formula; space group; case; theory; remark; result
amorphous oxide with a metal composition of In:Ga:Zn = 4:2:3; -; O atom (bonded to 1 In, 1 Ga and 2 Zn at 1.86 to 2.24 Å), defect-free quenched configuration #2; DFT (r2SCAN); "such values missed their lab check; a learned potential made the glass"; "¹⁷O quadrupole coupling C_Q (eQV_zz/h) 3.60 MHz; ηQ 0.63"
NiAl(110) (clean surface); -; "surface Ni atom (bonded to 6 Al and 4 Ni, and to Ti of the adsorbate; 0.1 Å below the adsorbate-free surface's top heavy atom) beside reacted TiI4 (split into I3Ti (on Ni) and I (on Al and Ni)), surface coverage 1.08 nm⁻²"; r2SCAN on r2SCAN+rVV10 geometries; other products may be lower; "Ni Bader charge (ground state) -2.04 e; Ni Bader charge (core-hole state, incl. hole charge) -1.30 e"
low-density a-InGaZnO₄ (ρ = 5.53 g/cm³); -; "Zn atom (bonded to 5 O; 3.82 Å from the defect) at an O vacancy (charge +2; the missing O was bonded to 1 Ga and 3 Zn; nearest metals Ga at 2.3 Å, Zn at 2.6 Å, Zn at 3.1 Å, Zn at 3.5 Å and Ga at 3.6 Å)"; DFT (r2SCAN); "not checked against measurements; a learned potential made the glass; without the cell's charged background, about 0.2 eV higher per unit of positive charge; with the core hole its sign may differ"; "initial-state ΔBE(Zn 1s) vs. the Zn mean in the defect-free film -0.33 eV; Zn 1s BE shift (initial state only, same atom, defective minus pristine) -0.04 eV"
coherently strained Cu monolayer on Ta(110); -; -; r2SCAN+rVV10; the added element's arrangement is assumed; vacuum work function 3.7 eV
amorphous oxide with a metal composition of In:Ga:Zn = 5:1:6; -; "O atom (neighbours Zn at 2.03 Å (which has 4 O), In at 2.10 Å (5 O), In at 2.11 Å (6 O), In at 2.17 Å (6 O); 3.94 Å from the defect) at an O vacancy holding one H (charge -1; as H on metal; the missing O was bonded to 1 In and 3 Zn; nearest metals Zn at 1.6 Å, Zn at 1.8 Å, In at 2.0 Å, Zn at 2.2 Å and Zn at 3.1 Å)"; HSE06 ΔSCF on r2SCAN geometries; "not checked against measurements; a learned potential made the glass; it may ionize in a larger cell; metals trap two of the electrons, and in HSE06 such forms are almost never as stable as charge +1; without the cell's charged background, about 0.2 eV higher per unit of positive charge"; O 1s XPS binding energy shift vs. the mean over O atoms in the defect-free film -0.11 eV
BN; F-43m; C on N's site, charge 0, spin 1/2, about C3v symmetry, nucleus: B with 4 N at 1.56 Å, 3.88 Å from the atom with the most spin, mean of 3 alike; r2SCAN on HSE06 geometries; -; "nuclear quadrupole coupling constant of ¹¹B -0.10 MHz; Voronoi spin population of the atom 0.004 electrons"
Cu2O(100) with 5.6 bridging OH per nm² (a model of copper's native oxide); -; "tricarbonyl(trimethylenemethane)ruthenium adsorbed on a full inhibitor layer of butanethiol (bound by BuSH + OH* → C4H9S* + H2O; 5.6 per nm²), 1.43 nm² cell, gas at 10 Pa"; transition-state theory on HSE06-D3(BJ)//r2SCAN+rVV10; "not checked against measurements; with estimated vibrations"; common logarithm of the fraction of sites occupied by the intact molecule at equilibrium at 250 °C, disregarding reactions -10.9
the product complex of the gas-phase ligand exchange InF3 + AlCl3 → InClF2 + AlCl2F; -; singlet; ωB97X-D3(BJ); -; "entropy relative to the separated reactants at 298 K and 1 bar -154.4 J/(mol K); length of the additional In-Cl bond between the two reactants 2.45 Å; Mayer bond order of the additional In–Cl bond between the two reactants 0.54; length of the additional F-Al bond between the two reactants 1.76 Å; Mayer bond order of the additional F–Al bond between the two reactants 0.74; overall charge on the first reactant's atoms by Hirshfeld (stockholder) partitioning -0.09 e"